DFT results

r²SCAN gives triclinic CdZn₂(PO₄)₂ (space group P1̄) a ΔEf of -2.10 eV per atom.
r²SCAN gives tetragonal NbNi₂Al₃ (space group P4/mmm) a ΔEf of -0.58 eV per atom.
r²SCAN gives monoclinic Ce₆Ru₂Pb (space group C2/m) a ΔEf of -0.41 eV per atom.
r²SCAN gives orthorhombic Mg₃InSn₂ (space group Cmmm) a ΔEf of -0.10 eV per atom.